Simulation summary

hexagonal GaSe [P6̄m2]
functional: r²SCAN+rVV10
root mean square atomic displacement (Ga, ∥ c, 298 K): 0.116 Å
rms displacement of Ga perpendicular to c at 298 K: 0.102 Å
root mean square atomic displacement (Se, ∥ c, 298 K): 0.117 Å
rms displacement of Se perpendicular to c at 298 K: 0.096 Å

monoclinic Ag(C₄H₄N₂)(NO₂) [C2/c]
functional: r²SCAN+rVV10
r.m.s. amplitude of vibration of silver parallel to the a axis at 298 K: 0.169 Å
u_rms(Ag) along b at 298 K: 0.164 Å
root mean square atomic displacement (Ag, ∥ c, 298 K): 0.203 Å
r.m.s. amplitude of vibration of carbon parallel to the a axis at 298 K: 0.164 Å
u_rms(C) along b at 298 K: 0.150 Å
root mean square atomic displacement (C, ∥ c, 298 K): 0.170 Å

tetragonal Ni(VO)₂(PO₄)₂·4H₂O [I4/m]
functional: r²SCAN+U
root mean square atomic displacement (P, ∥ c, 298 K): 0.088 Å
rms displacement of P perpendicular to c at 298 K: 0.066 Å
root mean square atomic displacement (O, ∥ c, 298 K): 0.100 Å
rms displacement of O perpendicular to c at 298 K: 0.110 Å

trigonal BaCu₂SnS₄ [P3₁21]
functional: DFT-r2SCAN
root mean square atomic displacement (Ba, ∥ c, 298 K): 0.101 Å
rms displacement of Ba perpendicular to c at 298 K: 0.108 Å
root mean square atomic displacement (Cu, ∥ c, 298 K): 0.132 Å
rms displacement of Cu perpendicular to c at 298 K: 0.127 Å
root mean square atomic displacement (Sn, ∥ c, 298 K): 0.092 Å
rms displacement of Sn perpendicular to c at 298 K: 0.093 Å

orthorhombic BaZn₂As₂
functional: DFT-r2SCAN
r.m.s. amplitude of vibration of arsenic parallel to the a axis at 298 K: 0.095 Å
u_rms(As) along b at 298 K: 0.088 Å
root mean square atomic displacement (As, ∥ c, 298 K): 0.086 Å

rhombohedral RbSmO₂ [R3̄m]
functional: DFT-r2SCAN
root mean square atomic displacement (Rb, ∥ c, 298 K): 0.103 Å
rms displacement of Rb perpendicular to c at 298 K: 0.116 Å
root mean square atomic displacement (Sm, ∥ c, 298 K): 0.082 Å
rms displacement of Sm perpendicular to c at 298 K: 0.064 Å
root mean square atomic displacement (O, ∥ c, 298 K): 0.089 Å
rms displacement of O perpendicular to c at 298 K: 0.083 Å

TiWO4 [P2/m]
functional: r²SCAN+U
r.m.s. amplitude of vibration of oxygen parallel to the a axis at 298 K: 0.076 Å
u_rms(O) along b at 298 K: 0.070 Å
root mean square atomic displacement (O, ∥ c, 298 K): 0.076 Å

monoclinic CaLaCrTiO₆ [Pc]
functional: r²SCAN+U
r.m.s. amplitude of vibration of oxygen parallel to the a axis at 298 K: 0.076 Å
u_rms(O) along b at 298 K: 0.080 Å
root mean square atomic displacement (O, ∥ c, 298 K): 0.078 Å

tetragonal BaInGeF [P4/nmm]
functional: r²SCAN+rVV10
root mean square atomic displacement (F, ∥ c, 298 K): 0.131 Å
rms displacement of F perpendicular to c at 298 K: 0.120 Å

monoclinic Sr₂YAg₅S₆ [C2/m]
functional: DFT-r2SCAN
r.m.s. amplitude of vibration of yttrium parallel to the a axis at 298 K: 0.092 Å
u_rms(Y) along b at 298 K: 0.088 Å
root mean square atomic displacement (Y, ∥ c, 298 K): 0.096 Å
r.m.s. amplitude of vibration of sulfur parallel to the a axis at 298 K: 0.103 Å
u_rms(S) along b at 298 K: 0.113 Å
root mean square atomic displacement (S, ∥ c, 298 K): 0.106 Å

orthorhombic CuBSeS [I2₁2₁2₁]
functional: DFT-r2SCAN
r.m.s. amplitude of vibration of selenium parallel to the a axis at 298 K: 0.071 Å
u_rms(Se) along b at 298 K: 0.070 Å
root mean square atomic displacement (Se, ∥ c, 298 K): 0.074 Å
r.m.s. amplitude of vibration of sulfur parallel to the a axis at 298 K: 0.071 Å
u_rms(S) along b at 298 K: 0.073 Å
root mean square atomic displacement (S, ∥ c, 298 K): 0.075 Å

orthorhombic Gd₃FeO₆ [Cmc2₁]
functional: r²SCAN+U
r.m.s. amplitude of vibration of gadolinium parallel to the a axis at 298 K: 0.066 Å
u_rms(Gd) along b at 298 K: 0.068 Å
root mean square atomic displacement (Gd, ∥ c, 298 K): 0.065 Å
r.m.s. amplitude of vibration of iron parallel to the a axis at 298 K: 0.078 Å
u_rms(Fe) along b at 298 K: 0.071 Å
root mean square atomic displacement (Fe, ∥ c, 298 K): 0.060 Å

monoclinic Sr₅As₂P₆ [C2/m]
functional: r²SCAN+rVV10
r.m.s. amplitude of vibration of strontium parallel to the a axis at 298 K: 0.103 Å
u_rms(Sr) along b at 298 K: 0.097 Å
root mean square atomic displacement (Sr, ∥ c, 298 K): 0.105 Å
r.m.s. amplitude of vibration of arsenic parallel to the a axis at 298 K: 0.082 Å
u_rms(As) along b at 298 K: 0.102 Å
root mean square atomic displacement (As, ∥ c, 298 K): 0.097 Å

monoclinic Ca₂MgRuO₆ [P2₁/c]
functional: DFT-r2SCAN
r.m.s. amplitude of vibration of calcium parallel to the a axis at 298 K: 0.087 Å
u_rms(Ca) along b at 298 K: 0.083 Å
root mean square atomic displacement (Ca, ∥ c, 298 K): 0.087 Å
r.m.s. amplitude of vibration of magnesium parallel to the a axis at 298 K: 0.071 Å
u_rms(Mg) along b at 298 K: 0.070 Å
root mean square atomic displacement (Mg, ∥ c, 298 K): 0.069 Å

monoclinic Tl₂PbHfS₄ [C2/c]
functional: r²SCAN+rVV10
r.m.s. amplitude of vibration of hafnium parallel to the a axis at 298 K: 0.104 Å
u_rms(Hf) along b at 298 K: 0.089 Å
root mean square atomic displacement (Hf, ∥ c, 298 K): 0.093 Å
r.m.s. amplitude of vibration of sulfur parallel to the a axis at 298 K: 0.110 Å
u_rms(S) along b at 298 K: 0.103 Å
root mean square atomic displacement (S, ∥ c, 298 K): 0.109 Å

orthorhombic TaNiP [Pnma]
functional: DFT-r2SCAN
r.m.s. amplitude of vibration of phosphorus parallel to the a axis at 298 K: 0.059 Å
u_rms(P) along b at 298 K: 0.057 Å
root mean square atomic displacement (P, ∥ c, 298 K): 0.065 Å

Rb5LiNiSi2O8 [C2/c]
functional: r²SCAN+U
r.m.s. amplitude of vibration of rubidium parallel to the a axis at 298 K: 0.170 Å
u_rms(Rb) along b at 298 K: 0.136 Å
root mean square atomic displacement (Rb, ∥ c, 298 K): 0.138 Å
r.m.s. amplitude of vibration of lithium parallel to the a axis at 298 K: 0.113 Å
u_rms(Li) along b at 298 K: 0.139 Å
root mean square atomic displacement (Li, ∥ c, 298 K): 0.122 Å

monoclinic GdMoO₄F [P2₁/c]
functional: DFT-r2SCAN
r.m.s. amplitude of vibration of gadolinium parallel to the a axis at 298 K: 0.078 Å
u_rms(Gd) along b at 298 K: 0.082 Å
root mean square atomic displacement (Gd, ∥ c, 298 K): 0.071 Å
r.m.s. amplitude of vibration of molybdenum parallel to the a axis at 298 K: 0.082 Å
u_rms(Mo) along b at 298 K: 0.074 Å
root mean square atomic displacement (Mo, ∥ c, 298 K): 0.079 Å

monoclinic Cu₂CdSnTeSe₃ [Cm]
functional: r²SCAN+rVV10
r.m.s. amplitude of vibration of selenium parallel to the a axis at 298 K: 0.114 Å
u_rms(Se) along b at 298 K: 0.117 Å
root mean square atomic displacement (Se, ∥ c, 298 K): 0.112 Å

double perovskite Sr₂CaTeO₆
functional: DFT-r2SCAN
r.m.s. amplitude of vibration of strontium parallel to the a axis at 298 K: 0.086 Å
u_rms(Sr) along b at 298 K: 0.088 Å
root mean square atomic displacement (Sr, ∥ c, 298 K): 0.086 Å
r.m.s. amplitude of vibration of calcium parallel to the a axis at 298 K: 0.070 Å
u_rms(Ca) along b at 298 K: 0.070 Å
root mean square atomic displacement (Ca, ∥ c, 298 K): 0.071 Å

trigonal Bi₂Sn₂Se₅ [P3̄m1]
functional: r²SCAN+rVV10
root mean square atomic displacement (Bi, ∥ c, 298 K): 0.132 Å
rms displacement of Bi perpendicular to c at 298 K: 0.109 Å
root mean square atomic displacement (Sn, ∥ c, 298 K): 0.136 Å
rms displacement of Sn perpendicular to c at 298 K: 0.116 Å
root mean square atomic displacement (Se, ∥ c, 298 K): 0.118 Å
rms displacement of Se perpendicular to c at 298 K: 0.100 Å

tetragonal BaSm₂PtO₅ [P4/mbm]
functional: DFT-r2SCAN
root mean square atomic displacement (Ba, ∥ c, 298 K): 0.098 Å
rms displacement of Ba perpendicular to c at 298 K: 0.086 Å
root mean square atomic displacement (Sm, ∥ c, 298 K): 0.069 Å
rms displacement of Sm perpendicular to c at 298 K: 0.063 Å
root mean square atomic displacement (Pt, ∥ c, 298 K): 0.051 Å
rms displacement of Pt perpendicular to c at 298 K: 0.062 Å

monoclinic Mn₂Pd₃O₈ [C2/m]
functional: r²SCAN+U
r.m.s. amplitude of vibration of oxygen parallel to the a axis at 298 K: 0.087 Å
u_rms(O) along b at 298 K: 0.078 Å
root mean square atomic displacement (O, ∥ c, 298 K): 0.086 Å

Ba2GaSbO [P21/m]
functional: r²SCAN+rVV10
r.m.s. amplitude of vibration of barium parallel to the a axis at 298 K: 0.117 Å
u_rms(Ba) along b at 298 K: 0.100 Å
root mean square atomic displacement (Ba, ∥ c, 298 K): 0.109 Å
r.m.s. amplitude of vibration of gallium parallel to the a axis at 298 K: 0.114 Å
u_rms(Ga) along b at 298 K: 0.109 Å
root mean square atomic displacement (Ga, ∥ c, 298 K): 0.110 Å